Calculated properties

r²SCAN with HSE06 band edges run on Ag3P11 (space group Cm), P vacancy, site 4b at 0.33 0.28 0.27, in the growth that favours it most (remark: further charges may be stable) finished: formation energy with the Fermi level at midgap = 1.43 eV
r²SCAN with HSE06 band edges run on ZnPdF6 (space group R-3), interstitial H, in the growth that favours it most finished: formation energy with the Fermi level at midgap = 0.44 eV